First-principles data

Q: What does r2SCAN+rVV10 give for one Se atom on free-standing graphene with a single C vacancy whose 3 rim atoms are replaced by N (permeation TS) (remark: bonds of the sheet break open; within the noise)?
A: The guest harmonic frequency ω (mode 3 in descending order, sheet held stationary) is 58 1/cm.

Q: What does r2SCAN+rVV10 give for a single O atom on a freestanding 1H-MoS₂ monolayer with one S vacancy in the top surface (landing site when arriving from above)?
A: The harmonic frequency of the adsorbate's highest mode (frozen substrate) is 531 1/cm, the harmonic vib. freq. of the guest (2nd highest, frozen host) is 481 1/cm and the guest harmonic frequency ω (mode 3 in descending order, sheet held stationary) is 475 1/cm.